DFT results

Within PET-OMAD-S (machine-learned potential), ZnCa₂NSb (#11) is found to have a mean atomic volume of 21.2 Å3/atom.

CdGeI4 (C2/m) (at 8 GPa) was studied in r2SCAN+rVV10, where its mean atomic volume equals 28.9 Å3/atom.